DFT results

a C vacancy near the interface of SiO2 on the polar faces of 4H-SiC, 0.6 Å into the 4H-SiC from interface 2, the C face, (000-1), of 4H-SiC against SiO2, at a site bonded to 4 Si; r2SCAN meta-GGA (remark: one site in one model; the defect moves or rebonds away from this site; the same calculation in HSE06 missed its lab check); effective correlation energy U (charge +1) 0.65 eV; effective correlation energy U (charge 0) 0.88 eV
O_i defect in amorphous In-Zn oxide, cation ratio In:Zn = 5:1, at a site where it rests at charge 0 as a peroxide ion, with O bonded to In at 2.19 Å, In at 2.26 Å, In at 2.37 Å, and O bonded to In at 2.18 Å, Zn at 2.20 Å, In at 2.23 Å; HSE06 (relaxed in HSE06) (remark: a learned potential made the glass; not checked against measurements, and a related check on crystals missed; one site in one model; a lower form of another sort isn't counted); effective correlation energy U -0.83 eV